crystal	symmetry	case	functional	remark	result
C4CaCdN4S4	C2, no. 5	-	r²SCAN	-	heat of formation -0.26 eV per atom
CdS2Sn	P-3m1, no. 164	at the lattice parameters of SnHgS2	GGA-PBEsol	without LO-TO splitting	ω_max(Γ) 326 cm-1
Be2STe4Zn3	R3m, no. 160	-	GGA-PBEsol	doubtful	direction-averaged optical dielectric constant 8.063; long-wavelength index of refraction (isotropic average) 2.840
Au2Ga2SSe3	C2, no. 5	-	GGA-PBEsol	-	mean atomic volume 22.8 Å^3/atom
Al2PSb	I-42d, no. 122	-	LDA	-	heat of formation -0.34 eV per atom
α-cadmium sulphate	Pmn21, no. 31	pressure: 8 GPa	r²SCAN	-	Hill shear modulus 36.18 GPa; polycrystalline Young's modulus (Hill) 98.67 GPa; polycrystalline Poisson's ratio ν (Hill average) 0.364; isotropic aggregate V_P 5.737 km s⁻¹; v_t (polycrystal) 2.655 km s⁻¹
C2Lu3	P-3m1, no. 164	-	GGA-PBEsol	-	heat of formation -0.39 eV per atom
AsCaH	P21/m, no. 11	-	PBEsol0+SOC	-	mean atomic volume 18.5 Å^3/atom
AuBaIn3	I4mm, no. 107	ε_biax = +2% in the (110) plane	HSE	-	DOS within ~0.2 eV of E_F 0.358 states/eV per atom; E(ε) − E(0) 5.748 meV atom⁻¹; mean in-plane stress σ_∥ (positive = tensile) 1.605 GPa
SnHfSi2O8	Cmmm	-	GGA-PBEsol	-	heat of formation -2.61 eV per atom
CaIn2Cl4	C2/m	-	r²SCAN+rVV10	without LO-TO splitting	ω_max(Γ) 254 cm-1
Ti2Al5	C2/m	-	r²SCAN+rVV10	-	computed band gap E_g 0.00 eV